{"formula": "an O vacancy holding one H in amorphous In-Ga-Mg oxide (In:Ga:Mg = 1:1:1)", "case": "charge -1, with H bonded to Ga at 1.57 Å, Mg at 2.41 Å, and 2.58 Å from the nearest O", "xc": "DFT-r2SCAN", "remark": "a learned potential made the glass; this method's wavenumbers just missed their lab check", "highest hydrogen mode frequency, harmonic [1/cm]": 1857, "net charge on H by Bader partitioning [e]": -0.48}
{"formula": "interstitial hydrogen in amorphous indium gallium tin oxide (In:Ga:Sn = 4:1:1)", "case": "total charge -1, r(H–In)₁ = 1.84 Å, r(H–In)₂ = 1.94 Å, r(H···O) = 2.50 Å to the nearest O", "xc": "DFT-r2SCAN", "remark": "a learned potential made the glass; this method's wavenumbers just missed their lab check", "highest hydrogen mode frequency, harmonic [1/cm]": 1468, "net charge on H by Bader partitioning [e]": -0.42}